First-principles data

1. the reaction MoF6* → MoF5* + F* on Si-terminated Mo3Si(110) precovered with 5.9 CH3 per nm², 1.35 nm² cell: harmonic transition-state theory on r²SCAN+rVV10//rev-vdW-DF2 (remark: the same calculation in rev-vdW-DF2 missed its lab check on clean surfaces' barriers; the layer rearranges into a higher form than its reference, and a lower one may exist; any barrier to entering the layer is left out; DFT didn't follow the whole path; may be too fast, as any rise to the separated fragments isn't counted) log10(s_r) at 300 °C, with s_r the reactive sticking coefficient without blocking by the layer 0.0